{"formula": "amorphous SiO2 with 4.1 OH per nm²", "case": "Mo atom (in Cl3Mo; bonded to 3 Cl, and to 2 O of the surface) of the adsorbed product of the step O-H* + O-MoCl4* → (O)2MoCl3* + HCl (earlier: MoCl5 binds at O-H and loses Cl as HCl), coverage 0.69 per nm²", "xc": "PBEsol ΔSCF on r2SCAN+rVV10 geometries", "remark": "not checked against measurements; one small patch, and a learned potential made the glass; the surface is metastable, as it has a lower form; the product may have lower forms; less sure, as electrons probably drifted into a level that the hole pulls down; about the mean of a spin-split line; functionals disagree widely; less sure for a transition metal in a compound", "Mo 3d5/2 XPS binding-energy shift relative to Mo bonded to 6 C in gas-phase molybdenum hexacarbonyl [eV]": 3.34}
{"formula": "bare θ-TaN(0001), ending in Ta", "case": "Mo atom (in C6MoO6; bonded to 6 C, and to 2 Ta of the surface) of reacted Mo(CO)6 (split into C5MoO5 (on Ta) and CO (on Ta)), adsorbed at a surface density of 1.12 × 10¹⁴ per cm²", "xc": "PBEsol ΔSCF on r2SCAN+rVV10 geometries", "remark": "not checked against measurements; the surface is metastable, as it has a lower form; other products may be lower; less sure for a transition metal in a compound", "vacuum-referenced Mo 3d5/2 binding-energy shift from Mo bonded to 6 C in gas-phase molybdenum hexacarbonyl (using the adsorbate-free surface's work function) [eV]": -1.69}
{"formula": "fluorinated bixbyite Y2O3(111) surface (3.1 bridging F/nm²)", "case": "Mo atom (in ClMoO2; bonded to 2 O and Cl, and to O of the surface) of reacted MoO2Cl2 (split into ClMoO2 (on O and Y) and Cl (on Y)), adsorbed at a surface density of 0.52 × 10¹⁴ per cm²", "xc": "r2SCAN ΔSCF on r2SCAN+rVV10 geometries", "remark": "not checked against measurements; other products may be lower; less sure, as electrons probably drifted into a level that the hole pulls down; less sure for a transition metal in a compound", "Mo 3d5/2 BE shift relative to gas-phase MoO2Cl2 (Mo bonded to 2 O and 2 Cl) [eV]": -2.28, "Mo 3d5/2 binding energy shift due to final-state effects (reference: Mo attached to 2 O and 2 Cl in an isolated MoO2Cl2 molecule) [eV]": -1.63}
{"formula": "bare (010)-oriented β-Ga2O3 surface", "case": "Mo atom (bonded to 6 C, and to Ga of the surface) of intact adsorbed Mo(CO)6, adsorbed at a surface density of 0.73 × 10¹⁴ per cm²", "xc": "r2SCAN ΔSCF on r2SCAN+rVV10 geometries", "remark": "not checked against measurements; the surface is metastable, as it has a lower form; less sure for a transition metal in a compound", "Mo 3d5/2 XPS binding-energy shift relative to Mo bonded to 6 C in gas-phase molybdenum hexacarbonyl [eV]": 0.09, "initial-state part of the Mo 3d5/2 shift (relative to Mo bonded to 6 C in gaseous hexacarbonylmolybdenum) [eV]": 1.21, "final-state (screening) part of the Mo 3d5/2 shift (relative to Mo bonded to 6 C in gaseous hexacarbonylmolybdenum) [eV]": -1.12}
{"formula": "pristine monoclinic HfO2(-111)", "case": "Mo atom (bonded to O and 4 Cl, and to O of the surface) of intact adsorbed MoOCl4, adsorbed at a surface density of 0.76 × 10¹⁴ per cm²", "xc": "HSE06 ΔSCF on r2SCAN+rVV10 geometries", "remark": "not checked against measurements; less sure, as electrons probably drifted into a level that the hole pulls down; less sure for a transition metal in a compound", "Mo 3d5/2 binding energy shift vs. gaseous MoOCl4 (reference Mo bonded to O and 4 Cl) [eV]": -2.02}
{"formula": "adsorbate-free Rh(111)", "case": "Mo atom (bonded to 5 Cl, and to 3 Rh of the surface) of intact adsorbed MoCl5, adsorbed at a surface density of 1.01 × 10¹⁴ per cm²", "xc": "PBEsol ΔSCF on r2SCAN+rVV10 geometries", "remark": "not checked against measurements; includes a rearrangement of the slab; about the mean of a spin-split line; less sure for a transition metal in a compound", "vacuum-referenced Mo 3d5/2 binding-energy shift from Mo bonded to 6 C in gas-phase molybdenum hexacarbonyl (using the adsorbate-free surface's work function) [eV]": -0.92}